crystal  space group  functional  result
monoclinic YScO2(O2)  Cm, No. 8  Boltzmann equation in the hybrid HSE06  share of the lattice thermal conductivity that is tunnelling between modes at 300 K by the Boltzmann equation in HSE06 2.09 %; ratio of the best direction's lattice thermal conductivity to the worst's at 300 K by the Boltzmann equation in HSE06 1.26; lattice thermal conductivity in its worst direction at 300 K by the Boltzmann equation in HSE06 10.18 W/(m K); mean width of the phonons, as a share of their frequency, at 300 K by the Boltzmann equation in HSE06 1.70 %; mean lattice thermal conductivity in HSE06 at 300 K 11.5 W/(m K)
orthorhombic MgHf2O5  Cmcm, No. 63  Boltzmann equation in the hybrid HSE06  share of the lattice thermal conductivity that is tunnelling between modes at 300 K by the Boltzmann equation in HSE06 3.45 %; ratio of the best direction's lattice thermal conductivity to the worst's at 300 K by the Boltzmann equation in HSE06 1.38; lattice thermal conductivity in its worst direction at 300 K by the Boltzmann equation in HSE06 8.86 W/(m K); mean width of the phonons, as a share of their frequency, in HSE06 at 300 K 2.5 %; mean lattice thermal conductivity in HSE06 at 300 K 10.8 W/(m K)
hexagonal Y2O2S  P-3m1  Boltzmann equation in the hybrid HSE06  share of the lattice thermal conductivity that is tunnelling between modes at 300 K by the Boltzmann equation in HSE06 0.87 %; ratio of the best direction's lattice thermal conductivity to the worst's at 300 K by the Boltzmann equation in HSE06 1.44; lattice thermal conductivity in its worst direction at 300 K by the Boltzmann equation in HSE06 11.63 W/(m K); mean width of the phonons, as a share of their frequency, at 300 K by the Boltzmann equation in HSE06 1.13 %; mean lattice thermal conductivity in HSE06 at 300 K 15.02 W/(m K)
orthorhombic NaGd2Te3  Immm, No. 71  Boltzmann equation in the hybrid HSE06  share of the lattice thermal conductivity that is tunnelling between modes at 300 K by the Boltzmann equation in HSE06 2.29 %; mean width of the phonons, as a share of their frequency, at 300 K by the Boltzmann equation in HSE06 3.80 %
cubic NaCa4B3N6  Im-3m, No. 229  Boltzmann equation in the hybrid HSE06  share of the lattice thermal conductivity that is tunnelling between modes at 300 K by the Boltzmann equation in HSE06 23.35 %; ratio of the best direction's lattice thermal conductivity to the worst's at 300 K by the Boltzmann equation in HSE06 1.00; lattice thermal conductivity in its worst direction at 300 K by the Boltzmann equation in HSE06 2.53 W/(m K); mean width of the phonons, as a share of their frequency, at 300 K by the Boltzmann equation in HSE06 7.89 %; mean lattice thermal conductivity in HSE06 at 300 K 2.53 W/(m K)
cubic disodium tungstate  Fd-3m, No. 227  Boltzmann equation in the hybrid HSE06  share of the lattice thermal conductivity that is tunnelling between modes at 300 K by the Boltzmann equation in HSE06 16.43 %; ratio of the best direction's lattice thermal conductivity to the worst's at 300 K by the Boltzmann equation in HSE06 1.00; lattice thermal conductivity in HSE06 at 300 K in the worst direction 1.74 W/(m K); mean width of the phonons, as a share of their frequency, at 300 K by the Boltzmann equation in HSE06 4.09 %; mean lattice thermal conductivity at 300 K by the Boltzmann equation in HSE06 1.74 W/(m K)
hexagonal lithium peroxide  -  Boltzmann equation in the hybrid HSE06  share of the lattice thermal conductivity that is tunnelling between modes at 300 K by the Boltzmann equation in HSE06 12.68 %; ratio of the best direction's lattice thermal conductivity to the worst's at 300 K by the Boltzmann equation in HSE06 1.19; lattice thermal conductivity in its worst direction at 300 K by the Boltzmann equation in HSE06 4.39 W/(m K); mean width of the phonons, as a share of their frequency, at 300 K by the Boltzmann equation in HSE06 5.28 %; mean lattice thermal conductivity in HSE06 at 300 K 4.94 W/(m K)
monoclinic Ho2MgTiO6  P2_1/c, No. 14  Boltzmann equation in the hybrid HSE06  share of the lattice thermal conductivity that is tunnelling between modes at 300 K by the Boltzmann equation in HSE06 11.34 %; ratio of the best direction's lattice thermal conductivity to the worst's at 300 K by the Boltzmann equation in HSE06 1.10; lattice thermal conductivity in HSE06 at 300 K in the worst direction 4.21 W/(m K); mean width of the phonons, as a share of their frequency, at 300 K by the Boltzmann equation in HSE06 2.73 %; mean lattice thermal conductivity at 300 K by the Boltzmann equation in HSE06 4.48 W/(m K)
orthorhombic ordered Mg2.5Zn0.5N2  Pmmn, No. 59  Boltzmann equation in the hybrid HSE06  share of the lattice thermal conductivity that is tunnelling between modes at 300 K by the Boltzmann equation in HSE06 9.26 %; ratio of the lattice thermal conductivity in HSE06 at 300 K in the best direction to that in the worst 1.51; lattice thermal conductivity in HSE06 at 300 K in the worst direction 5.28 W/(m K); mean width of the phonons, as a share of their frequency, in HSE06 at 300 K 2.4 %; mean lattice thermal conductivity at 300 K by the Boltzmann equation in HSE06 6.92 W/(m K)
orthorhombic MgAlO(BO3)  Ccc2, No. 37  Boltzmann equation in the hybrid HSE06  share of the lattice thermal conductivity that is tunnelling between modes at 300 K by the Boltzmann equation in HSE06 49.55 %; ratio of the best direction's lattice thermal conductivity to the worst's at 300 K by the Boltzmann equation in HSE06 1.08; lattice thermal conductivity in HSE06 at 300 K in the worst direction 1.64 W/(m K); mean width of the phonons, as a share of their frequency, at 300 K by the Boltzmann equation in HSE06 6.95 %; mean lattice thermal conductivity at 300 K by the Boltzmann equation in HSE06 1.71 W/(m K)
tetragonal GaGeSbO6  P4_2nm, No. 102  Boltzmann equation in the hybrid HSE06  share of the lattice thermal conductivity that is tunnelling between modes at 300 K by the Boltzmann equation in HSE06 1.75 %; ratio of the best direction's lattice thermal conductivity to the worst's at 300 K by the Boltzmann equation in HSE06 1.27; lattice thermal conductivity in its worst direction at 300 K by the Boltzmann equation in HSE06 24.31 W/(m K); mean width of the phonons, as a share of their frequency, in HSE06 at 300 K 1.0 %; mean lattice thermal conductivity in HSE06 at 300 K 26.47 W/(m K)
orthorhombic thulium(III) telluride  Fddd, No. 70  Boltzmann equation in the hybrid HSE06  share of the lattice thermal conductivity that is tunnelling between modes at 300 K by the Boltzmann equation in HSE06 7.05 %; ratio of the best direction's lattice thermal conductivity to the worst's at 300 K by the Boltzmann equation in HSE06 1.13; lattice thermal conductivity in HSE06 at 300 K in the worst direction 2.04 W/(m K); mean width of the phonons, as a share of their frequency, at 300 K by the Boltzmann equation in HSE06 1.25 %; mean lattice thermal conductivity at 300 K by the Boltzmann equation in HSE06 2.15 W/(m K)
monoclinic vanadium fluorophosphate  C2/c, No. 15  Boltzmann equation in the hybrid HSE06  share of the lattice thermal conductivity that is tunnelling between modes at 300 K by the Boltzmann equation in HSE06 5.10 %; mean width of the phonons, as a share of their frequency, at 300 K by the Boltzmann equation in HSE06 1.53 %
orthorhombic magnesium germanium nitride  Pna2_1, No. 33  Boltzmann equation in the hybrid HSE06  share of the lattice thermal conductivity that is tunnelling between modes at 300 K by the Boltzmann equation in HSE06 0.43 %; ratio of the best direction's lattice thermal conductivity to the worst's at 300 K by the Boltzmann equation in HSE06 1.08; lattice thermal conductivity in its worst direction at 300 K by the Boltzmann equation in HSE06 64.21 W/(m K); mean width of the phonons, as a share of their frequency, at 300 K by the Boltzmann equation in HSE06 0.40 %; mean lattice thermal conductivity in HSE06 at 300 K 67.0 W/(m K)
columbite-type magnesium niobate  -  Boltzmann equation in the hybrid HSE06  share of the lattice thermal conductivity that is tunnelling between modes at 300 K by the Boltzmann equation in HSE06 11.50 %; ratio of the best direction's lattice thermal conductivity to the worst's at 300 K by the Boltzmann equation in HSE06 1.68; lattice thermal conductivity in HSE06 at 300 K in the worst direction 4.58 W/(m K); mean width of the phonons, as a share of their frequency, at 300 K by the Boltzmann equation in HSE06 1.78 %; mean lattice thermal conductivity at 300 K by the Boltzmann equation in HSE06 5.67 W/(m K)
In5P3Te3  Pmm2  Boltzmann equation in the hybrid HSE06  share of the lattice thermal conductivity that is tunnelling between modes at 300 K by the Boltzmann equation in HSE06 1.18 %; mean width of the phonons, as a share of their frequency, at 300 K by the Boltzmann equation in HSE06 1.00 %